Computed values

m-HfO$_2$, vacant O site, charge -2, spin 1, on the O site with 4 Hf at a mean 2.20 Å, about C1 symmetry, nucleus: Hf with 6 O at 2.10 to 2.26 Å, with the most spin by PBEsol on HSE06 geometries (remark: hardly checked against measurements for such a metal; the ground state is unsure; the orbital term is left out, and may be large; the isotropic part lacks core polarization) → A$_{iso}$(¹⁷⁷Hf) 23.0 MHz, ¹⁷⁷Hf anisotropic hyperfine parameter b (A∥ = a + 2b) -2.76 MHz